Formula  Theory  Shortest distance to an Ni atom at the transition state of the lowest-barrier hop [Å]  Transition-state height above the clean surface's topmost atom, for the lowest-barrier hop [Å]  Bader charge at the transition state of the lowest-barrier hop [e]  Absolute Hirshfeld spin moment of the adatom at the saddle point of the easiest hop [Bohr magnetons]
isolated Ti adatom on Ni(111) under 1.5% biaxial compressive strain  RPBE  2.17  1.67  1.06  0.50